Simulation summary

## amorphous In-Ga-Zn oxide (In:Ga:Zn = 3:2:1), O atom (bonded to 2 Ga and 1 Zn; 2.55 Å from the defect) at an O vacancy with one H 2.9 Å away (charge -1; as H on metal; the missing O was bonded to 1 In, 1 Ga and 2 Zn; the metals nearest to the vacant site are Ga at 1.7 Å, In at 1.9 Å, Zn at 2.2 Å, Zn at 2.3 Å and In at 3.6 Å)
r²SCAN results
remark: such values missed their lab check; a learned potential made the glass; it may ionize in a larger cell; metals trap two of the electrons, and in HSE06 such forms are almost never as stable as charge +1
quadrupole coupling C_Q of ¹⁷O: 5.74 MHz
field-gradient asymmetry η: 0.35

## amorphous In-Ga-Zn oxide (In:Ga:Zn = 3:1:2), O atom (bonded to 3 In and 1 Ga; 3.85 Å from the defect) at an O vacancy holding one H (charge -1; as H on metal; the missing O was bonded to 1 In and 2 Zn; nearest metals Zn at 1.8 Å, Zn at 2.0 Å, In at 2.1 Å, In at 3.3 Å and Ga at 3.4 Å)
LAK on r²SCAN geometries results
remark: such values missed their lab check; a learned potential made the glass; it may ionize in a larger cell; metals trap two of the electrons, and in HSE06 such forms are almost never as stable as charge +1
quadrupole coupling C_Q of ¹⁷O: -2.22 MHz

## amorphous In-Ga oxide (In:Ga = 1:1), O atom (bonded to 4 Ga; 2.84 Å from the defect) at an O vacancy holding one H (charge +1; as H on metal; the missing O was bonded to 1 In and 2 Ga; nearest metals Ga at 1.9 Å, Ga at 1.9 Å, In at 2.4 Å, In at 3.4 Å and Ga at 3.5 Å)
LAK on r²SCAN geometries results
remark: such values missed their lab check; a learned potential made the glass
quadrupole coupling C_Q of ¹⁷O: 3.82 MHz

## amorphous In-Zn oxide (In:Zn = 2:1), O atom (bonded to 1 In and 3 Zn; 3.58 Å from the defect) at an O vacancy holding one H (charge +1; as H on metal; the missing O was bonded to 4 In and 1 Zn; nearest metals Zn at 2.1 Å, In at 2.3 Å, In at 2.3 Å, In at 2.5 Å and In at 2.7 Å)
HSE06 on r²SCAN geometries results
remark: such values missed their lab check; a learned potential made the glass; the sign means little, as η is near 1
quadrupole coupling C_Q of ¹⁷O: 2.60 MHz

## a-InGaZnO (In:Ga:Zn = 1:2:1), O atom (bonded to 1 In, 1 Ga and 1 Zn; 3.67 Å from the defect) at interstitial H (charge -1; as H on metal; nearest metals In at 1.7 Å, Ga at 2.5 Å, Ga at 3.1 Å, Ga at 3.1 Å and In at 3.2 Å)
HSE06 on r²SCAN geometries results
remark: such values missed their lab check; a learned potential made the glass; usually not the lowest form at this charge
quadrupole coupling C_Q of ¹⁷O: -5.01 MHz

## a-InGaZnO (In:Ga:Zn = 2:1:3), O atom (bonded to 3 In and 1 Zn; 4.00 Å from the defect) at an O vacancy with one H 2.2 Å away (charge -1; as H on metal; the missing O was bonded to 1 Ga and 2 Zn; the metals nearest to the vacant site are In at 1.6 Å, In at 1.8 Å, Ga at 2.5 Å, Zn at 2.6 Å and Zn at 3.2 Å)
r²SCAN results
remark: such values missed their lab check; a learned potential made the glass; the structure isn't a minimum in HSE06; metals trap two of the electrons, and in HSE06 such forms are almost never as stable as charge +1; includes a lasting rearrangement of the glass
quadrupole coupling C_Q of ¹⁷O: 3.93 MHz
field-gradient asymmetry η: 0.58

## amorphous Ga-Zn oxide (Ga:Zn = 1:1), O atom (bonded to 2 Ga and 1 Zn; 3.55 Å from the defect) at an O vacancy holding one H (charge -1; as H on metal; the missing O was bonded to 2 Ga and 1 Zn; nearest metals Ga at 1.9 Å, Zn at 2.1 Å, Ga at 2.6 Å, Zn at 3.0 Å and Zn at 3.1 Å)
LAK on r²SCAN geometries results
remark: such values missed their lab check; a learned potential made the glass; metals trap two of the electrons
quadrupole coupling C_Q of ¹⁷O: 4.77 MHz

## amorphous indium gallium oxide with an atomic In:Ga ratio of 1:2, O atom (bonded to 1 In and 2 Ga; 2.44 Å from the defect) at interstitial H (charge +1; as a hydroxyl; nearest metals Ga at 2.4 Å, In at 2.6 Å, Ga at 3.1 Å, Ga at 3.2 Å and In at 3.2 Å)
LAK on r²SCAN geometries results
remark: such values missed their lab check; a learned potential made the glass; includes a lasting rearrangement of the glass
quadrupole coupling C_Q of ¹⁷O: 4.58 MHz